DFT results

chlorine-doped 2H-WS2 (P63/mmc) at a doping concentration of 2.3×10²¹ cm⁻³ (6.25% of S sites), bulk layered, fixed cell of the undoped crystal (r2SCAN+rVV10), periodic neutral dopants, 3m site, SOC excluded; LAK on r2SCAN+rVV10 geometries (remark: not checked against measurements; another form is close in energy, and other methods may prefer it; its carriers are neither clearly free nor bound); chlorine character of the conduction band edge 3.9 %; CBM spin splitting (minority − majority) 0.131 eV